* Rh<sub>5</sub>Al(010) (Cmmm), thickness t = 11.4 Å: r²SCAN mean NN distance 2.639 Å, film thickness measured between the outermost atomic centers 9.367 Å, smallest interatomic separation 2.614 Å
* Ni<sub>7</sub>Zn<sub>3</sub>(010) (C2/m), thickness t = 5.4 Å: PBEsol mean NN distance 2.419 Å, film thickness measured between the outermost atomic centers 3.744 Å, smallest interatomic separation 2.392 Å
* Rb<sub>2</sub>K<sub>2</sub>CdP<sub>2</sub>(11-20) (R-3m), thickness t = 8.7 Å: HSE06 mean NN distance 2.893 Å, film thickness measured between the outermost atomic centers 6.114 Å, smallest interatomic separation 2.396 Å
* TiS(110) (I4<sub>1</sub>md), thickness t = 11.3 Å: r²SCAN mean NN distance 2.423 Å, film thickness measured between the outermost atomic centers 10.57 Å, smallest interatomic separation 2.308 Å
* GaSbSeTe<sub>2</sub> (Cm): rev-vdW-DF2 mean NN distance 2.679 Å, average distance between Ga and its 6 nearest neighbours 3.172 Å
* CsKAgSb(110) (Ama2), thickness t = 10.2 Å: r²SCAN mean NN distance 3.118 Å, film thickness measured between the outermost atomic centers 9.501 Å, smallest interatomic separation 2.654 Å
* Sr<sub>3</sub>Mg<sub>2</sub>Au<sub>3</sub>Sn(010) (Amm2), thickness t = 13.5 Å: r²SCAN mean NN distance 2.948 Å, film thickness measured between the outermost atomic centers 12.31 Å, smallest interatomic separation 2.766 Å
* HfZrCuSi<sub>4</sub>, slab cut parallel to the (001) plane, ≈7-Å-thick layer with the outermost Cu substituted by Ag, indices in the ordered crystal's lattice basis: PBEsol mean NN distance 2.538 Å, out-of-plane distance between the outermost atoms 6.070 Å, distance from a substituted site to the nearest host atom in the film 2.537 Å
* Y<sub>5</sub>Te, slab cut parallel to the (110) plane, about 13 Å thick, with lutetium in place of the outermost yttrium: PBEsol mean NN distance 3.211 Å, out-of-plane distance between the outermost atoms 11.18 Å, distance from a substituted site to the nearest host atom in the film 3.054 Å
* Zr<sub>2</sub>Ni<sub>2</sub>GaSb(110) (I-42d), thickness t = 10.5 Å: r²SCAN mean NN distance 2.507 Å, film thickness measured between the outermost atomic centers 8.934 Å, smallest interatomic separation 2.460 Å
* ordered In<sub>0.2</sub>Al<sub>0.8</sub>Sb(100) (I-4), thickness t = 9.8 Å: PBEsol mean NN distance 2.720 Å, film thickness measured between the outermost atomic centers 8.701 Å, smallest interatomic separation 2.658 Å
* ScZnIn(11-20) (P6<sub>3</sub>mc), thickness t = 8.9 Å: r²SCAN mean NN distance 2.759 Å, film thickness measured between the outermost atomic centers 7.339 Å, smallest interatomic separation 2.607 Å